r2SCAN meta-GGA gives Ti3Cu2Au2 [I4/mmm] a PDOS(EF) of titanium 3d orbitals per eV per atom of Ti of 0.55, a PDOS(EF) of copper 3d orbitals per eV per atom of Cu of 0.047 and a PDOS(EF) of gold 5d orbitals per eV per atom of Au of 0.037. r2SCAN meta-GGA gives rhombohedral CaTa₄Se₈ [R-3m] (remark: metallic, and in good metals electrons carry most of the heat) a B/G of 1.61, a longitudinal sound velocity vL of 3.28 km/s, a transverse speed of sound of 1.91 km/s, a mean acoustic wave velocity of 2.12 km/s, a θD of 219 K and an amorphous limit of the lattice thermal conductivity of 0.48 W/(m K).